formula	space group	system	experimental value	functional	remark	result
Mg2GeO4	Pbam	(010) surface, 18.0 Å film	-	TASK	-	ionisation energy 6.47 eV
Ga2Co2Y	#129	(100) slab, 8.1 Å film	-	PBEsol	-	net magnetic moment μ 0.10 μB/atom
ordered CrS1.5Se0.5	#156	neutral point defect Se_Cr (next to 3 S and 3 Se), 24-atom cell, from the pure elements	-	SCAN+rVV10	doubtful: it includes the strain energy of another functional's geometry	E_form 5.71 eV
Zr2Ta3Si4	P21/c	(010) surface, 3.4 Å film	-	HSE06	-	DOS within ~0.2 eV of E_F 0.572 states/eV per atom
AuBaO2	#194	point defect S_O, 1 in 16	-	r2SCAN	-	lattice parameter a 4.259 Å; length of lattice vector c 12.19 Å; d_avg (doped site to nearest atom) 2.165 Å; relative change in volume per atom 2.936 %
YCuSe2	P2/m	-	-	PBEsol	-	bulk elastic modulus 62 GPa
ZnCuRhY3Mg3	#143	neutral point defect Rh_Mg, 27-atom cell, from the pure elements	-	r2SCAN	-	E_form -0.46 eV
Zr4O	R-3	C substituting for O (site 1 of 2), 1 in 6	-	LDA	-	DOS within ~0.4 eV of E_F 0.744 states/eV per atom
ZnCN2	#122	(110) slab, 12.4 Å film	-	EV93	-	ionisation energy 5.64 eV
Mn5Si3-type Zr5Si3	-	point defect Pb_Si, 5.56% Pb	-	PBEsol	-	DOS within ~0.4 eV of E_F 0.527 states/eV per atom
GaAl3As2Sb2	P3m1	(11-20) surface, 6.3 Å film	-	r2SCAN	-	surface energy per unit area 0.61 J/m^2
Al3AgMn2	#123	(110) slab, 7.8 Å film	-	HSE06	doubtful: it includes the strain energy of another functional's geometry	surface energy per unit area 1.17 J/m^2
RhCr	#123	(110) slab, 9.2 Å film	-	MACE-MPA-0 (machine-learned potential)	-	surface energy per unit area 2.29 J/m^2
Bi2TiHf3P2	#156	point defect O_P (next to 3 Hf and 3 Ti), 12.5% O	-	r2SCAN	-	DOS within ~0.4 eV of E_F 0.361 states/eV per atom
Ti3TaNb2Ru6	P-3m1	(10-10) surface, 11.4 Å film	-	r2SCAN	-	DOS within ~0.2 eV of E_F 0.691 states/eV per atom
NiEu2BaO5	#71	(100) slab, 5.7 Å film	-	PBEsol	-	mean nearest-neighbour distance 2.145 Å; geometric slab thickness excluding atomic radii 4.162 Å; shortest interatomic contact 1.862 Å
Ti3Ru	Cmcm	(010) surface, 13.3 Å film	-	HSE06	doubtful: it includes the strain energy of another functional's geometry	surface energy per unit area 2.06 J/m^2
KRh2P2	I4/mmm	(100) surface, 3.9 Å film	-	r2SCAN+D3(BJ)-ATM	-	theoretical energy band gap 0.00 eV
wurtz-stannite CdCu2SiS4	-	point defect Ge_Cd, 1 in 4	undoped CdCu2SiS4 (wurtz-stannite, Pmn21): band gap = 2.45 eV (300 K, indirect)	HISS	-	theoretical largest energy gap near the Fermi level 2.881 eV; theoretical HOMO-LUMO gap 2.881 eV
Cu2Au	#139	(110) slab, 8.6 Å film	-	WC	-	theoretical energy band gap 0.00 eV
BaSi2	#191	point defect Au_Si, 1 in 24	-	HSE06	doubtful: the cells may differ in a second way, such as a distortion that only some of them made, so their differences needn't come from the stated change	energy of substitution -1.87 eV
CoTaSi	#216	point defect Mo_Ta, 1 in 8	-	PBEsol	doubtful	total magnetization of the cell 0.482 μB; maximum atom-resolved spin moment 0.055 μB
FeZr6As2	#157	point defect Ge_As, 1 in 6	-	PET-OMAD-S (machine-learned potential)	-	energy of substitution 0.75 eV
CuY2Se	#63	(100) slab, 11.6 Å film	-	r2SCAN+D3(BJ)	-	surface energy per unit area 1.46 J/m^2